DFT results

Formula, Symmetry, Case, Functional, Remark, Lowest stable charge state q [e]
rhombohedral Sb2Te3, R-3m, Nb on Sb's site, HSE06, this method missed its lab check, 0.00
rhombohedral BaTiO3, R3m, Ir on Ti's site, r2SCAN with HSE06 band edges, -, -1
α-GeTe, R3m, N on Te's site, HSE06, a further charge may be stable; this method missed its lab check, -3
cubic BAs, -, substitutional K on the B site, DD-RSH-CAM, -, -2
zinc-blende ZnS, F-43m, Ti interstitial, r2SCAN with HSE06 band edges, a lower state may be missing; a further charge may be stable; the guest may have taken a host atom's site, 0.00
rhombohedral LaAlO3, -, N interstitial, DD-RSH-CAM, a lower state may be missing; the guest may have taken a host atom's site; a further charge may be stable; this method missed its lab check, -3
ordered inverse spinel Zn2SnO4, P4_122, "substitutional Be on the Zn site, site 4a, first coordination shell 6 × O, average site–O distance 2.13 Å", DD-RSH-CAM, -, 0.00
ordered Ga0.75Al0.25P, P-43m, "substitutional Li on the Ga site, alloy with ordered site occupancies", DD-RSH-CAM, a further charge may be stable, -2
tetragonal perovskite PbTiO3, -, Co interstitial, HSE06, a lower state may be missing; a charge may not be stable; this method missed its lab check, -1
ordered Sc0.125Al0.875N, Cm, "substitutional Pd on the Sc site, alloy with ordered site occupancies", DD-RSH-CAM, -, -3
quartz-type GeO2, -, substitutional Be on the Ge site, HSE06, -, -2
ordered In0.5Al0.5P, P-4m2, substitutional Hf on the Al site, DD-RSH-CAM, a lower state may be missing; a charge may not be stable; a further charge may be stable; this method missed its lab check, -1
zircon-type HfSiO4, -, substitutional Ni on the Si site, DD-RSH-CAM, this method missed its lab check, -2
ferroelectric orthorhombic HfO2, -, substitutional Ce on the Hf site, DD-RSH-CAM, the carriers may be the host's own; a charge may not be stable; a further charge may be stable; not checked against measurements, -2
rutile MgF2, P42/mnm, Br on F's site, r2SCAN with HSE06 band edges, -, 0.00
Al7BN8, Cm, "interstitial Au, an ordered alloy", DD-RSH-CAM, a lower state may be missing; the carriers may be the host's own; a charge may not be stable; a further charge may be stable; this method missed its lab check, -3
cristobalite-like GeSe2, I-42d, interstitial Pd, r2SCAN+rVV10 with HSE06 band edges, a lower state may be missing; a further charge may be stable, 0.00
ordered Mg0.5Zn0.5Se, P-4m2, "substitutional Cu on the Mg site, alloy with ordered site occupancies", DD-RSH-CAM, this method missed its lab check, -1
cubic SrTiO3, -, Pt interstitial, HSE06, a lower state may be missing; a further charge may be stable; this method missed its lab check, 0.00